crystal, system, method, remark, result
H:Si(001)-2×1, "those unreacted Si-H bonds that were held in place (14 per cell) around the step H* + H* → H2(g) (with both atoms from the first of two neighbouring top atoms that aren't dimerised (SiH-H and SiH-H); each site atom also has an outer H), 2.4 nm² cell", finite-field PBEsol, not checked against measurements; the product may have lower forms; each bond is taken as a local mode, "summed infrared intensity of their stretches (after the step, field normal to the surface) 178 km/mol"
α-cristobalite SiO2(101) with a single-silanol density of 4.9 nm⁻², "those unreacted O-H bonds that were held in place (4 per cell) around the step O-HfI3* + H → O-HfI2* + HI (earlier: HfI4 binds at O-H and loses I as HI), 1.6 nm² cell", finite-field PBEsol, not checked against measurements; the product may have lower forms; each bond is taken as a local mode, "summed infrared intensity of their stretches (after the step, field normal to the surface) 32 km/mol"
hydroxylated m-HfO2(-111) with 2.3 terminal and 2.3 bridging OH groups per nm², "those unreacted O-H bonds that were held in place (3 per cell) around the step O-H* + MoF6 → O-MoF5* + HF, 1.3 nm² cell", finite-field PBEsol, "not checked against measurements; other bonds also changed, which the equation doesn't show; each bond is taken as a local mode", "summed infrared intensity of their stretches (before the step, field normal to the surface) 62 km/mol"